DFT results

We ran DFT (PBEsol) on a tetragonal Y₄ScSe₄(1 1 0) slab in I4/m (thickness t = 12.3 Å) and found that its electronic density of states near the Fermi level (within about 0.2 eV) is 0.810 states/eV per atom.
We ran PBEsol+D3 on a hexagonal lanthanum sesquioxide(101̄1) slab (thickness t = 11.8 Å) and found that its valence band maximum below the vacuum level is 1.77 eV.
When orthorhombic CsRb₂Mg₁₂As₉ in Cmmm is calculated with SCAN (remark: doubtful: it includes the strain energy of another functional's geometry), the ΔE_mix vs. P4/mmm CsMg₄As₃ and P4/mmm RbMg₄As₃ is 0.893 meV/atom.
When the (100) surface of Sr2Cu2CoO2S2 in I4/mmm (3.8 Å film) is calculated with HSE12 (remark: doubtful: it includes the strain energy of another functional's geometry), the surface energy per unit area is 0.65 J/m2.
When a tetragonal LaPd₂GeSb(1 1 0) slab in P4/nmm (thickness t = 6.7 Å) is calculated with r2SCAN+SOC, the computed band gap is 0.00 eV.
When substitutional Hf on the Al site (Hf_Al) (site 2 of 3) in orthorhombic FeAl₆ in Cmcm (1 in every 24 substituted) is calculated with DFT-LDA, the electronic density of states near the Fermi level (within about 0.4 eV) is 0.367 states/eV per atom.
When the (11-20) surface of BaPtAl2 in R3m (8.7 Å film) is calculated with hybrid DFT (HSE06), the WF is 3.06 eV.
When orthorhombic Ni₁₃Cu₃ in Amm2 is calculated with DFT (PBEsol), the electronic density of states near the Fermi level (within about 0.4 eV) is 1.423 states/eV per atom, the spin polarization near the Fermi level is -56.11 % and the maximum local spin moment is 0.606 Bohr magnetons.
When a (110) film of DyAl (about 10 Å thick, with Lu for the outermost Dy) is calculated with PBEsol+SOC, the WF is 3.81 eV.
When a neutral As-on-S antisite (As_S) (site 1 of 2) in triclinic Y₆BiAs₂S₃ in P1̄ (supercell size: 36 atoms) is calculated with hybrid DFT (HSE06), the electronic density of states near the Fermi level (within about 0.4 eV) is 0.272 states/eV per atom.
We ran r2SCAN+D3(BJ)-ATM on substitutional Ir on the Mo site (Ir_Mo) in layered hexagonal MgMoN₂ (1 in every 8 substituted) and found that its computed HOMO-LUMO energy gap ΔEHL is 0.000 eV.
We ran DFT (r2SCAN) on a neutral Rh-on-Ta antisite (Rh_Ta) in tetragonal TaRhCu₂ in I4̄m2 (supercell size: 36 atoms) and found that its average outward relaxation of the first-neighbor shell around the defect is -0.012 angstrom and its max. displacement of host atoms is 0.067 angstrom.
We ran B3LYP on a neutral P vacancy (V_P) in orthorhombic InAlPAs in I2₁2₁2₁ (supercell size: 32 atoms) and found that its computed HOMO-LUMO energy gap ΔEHL is 0.000 eV.
When a neutral B interstitial (Bᵢ) in orthorhombic MgRh₃B in Amm2 (30-atom cell, chemical potentials of the pure elements) is calculated with optB86b-vdW (remark: doubtful: it includes the strain energy of another functional's geometry), the E_f is 0.06 eV.
When a monoclinic lithium monophosphide(0 1 0) slab in P2₁/c (thickness t = 4.9 Å) is calculated with r2SCAN+rVV10, the electron affinity is 4.06 eV.
When trigonal MgZn₂F₆ in P3̄1m is calculated with DFT (r2SCAN), the CBM effective mass is 0.50 m_0.
We ran hybrid DFT (HSE06) on Cd substituting for In (site 2 of 4) in In4GaAl3N8 in Pm (1 in 8) and found that its computed maximum gap around the Fermi energy is 1.888 eV and its computed HOMO-LUMO energy gap ΔEHL is 0.000 eV.
When Pb2Sn2S3Se in P4mm is calculated with DFT (r2SCAN), the V/N is 26.7 Å3/atom.
When a neutral Al vacancy (V_Al) (next to 1 N) in monoclinic In₃Al₂NP₄ in Cm (30-atom cell, chemical potentials of the pure elements) is calculated with PET-OMat-S (machine-learned potential), the E_f is 3.16 eV.
We ran r2SCAN+rVV10 on a neutral S vacancy (V_S) (next to 1 Ag and 3 Cr) in rhombohedral Ag₂Cr₃TaS₈ in R3̄m (28-atom cell, chemical potentials of the pure elements) (remark: doubtful: it includes the strain energy of another functional's geometry) and found that its E_f is 2.87 eV.
We ran PET-OMAD-S (machine-learned potential) on orthorhombic LaYAu₂Ge₂ in Imm2 and found that its highest Γ-point phonon frequency of the simulation cell is 222.0 cm-1.
When a tetragonal MgZr₃Co₂(1 1 0) slab in P4/mmm (thickness t = 4.3 Å) is calculated with DFT (PBEsol), the computed band gap is 0.00 eV.
We ran TM on a thortveitite-type scandium digermanate(1 1 0) slab in C2/m (thickness t = 15.4 Å) (remark: doubtful: it includes the strain energy of another functional's geometry) and found that its surface energy per unit area is 1.07 J/m2.
We ran DFT (r2SCAN) on MoP in P-6m2 and found that its electronic density of states near the Fermi level (within about 0.4 eV) is 0.382 states/eV per atom.
When a monoclinic Mg₂Nb₂O₇(1 1 0) slab in C2/m (thickness t = 15.5 Å) is calculated with HSEsol, the computed band gap is 4.62 eV.
When monoclinic CaSnGe₃O₉ in C2 is calculated with rigid-ion Morse (force field), the incompressibility is 92 GPa.
When tetragonal Sr₂Ag₃Zn₄Sn in P4̄m2 is calculated with HISS, the electronic density of states near the Fermi level (within about 0.4 eV) is 0.374 states/eV per atom.
When orthorhombic Ca₃Zn₂Cd₂ in Immm is calculated with DFT (r2SCAN), the mass density is 4.316 g/cm^3, the mean nearest-neighbour (NN) spacing is 2.869 angstrom, the unit cell dimension a is 3.921 angstrom, the lattice parameter b is 4.757 angstrom, the c is 19.63 angstrom and the mean nearest-neighbour (NN) distance of zinc for a coordination number of 2 is 2.625 angstrom.
When a tetragonal Sc₅Rh₄Sn(1 1 0) slab in P4/mmm (thickness t = 4.4 Å) is calculated with DFT (PBEsol), the WF is 3.68 eV.
When substitutional Cu on the Sn site (Cu_Sn) in cubic Ti₃Sn in Pm3̄m (1 in every 8 substituted) is calculated with DFT (PBEsol), the substitutional energy is 1.13 eV.
We ran HISS on a tetragonal TiRh₄Al₅(1 1 0) slab in P4/mmm (thickness t = 8.3 Å) and found that its WF is 4.57 eV.
We ran hybrid DFT (HSE06) on substitutional Au on the Cu site (Au_Cu) in tetragonal copper(II) aluminate in I4₁/amd (1 in every 4 substituted) and found that its total magnetization of the cell is 4 Bohr magnetons and its maximum local spin moment is 0.836 Bohr magnetons.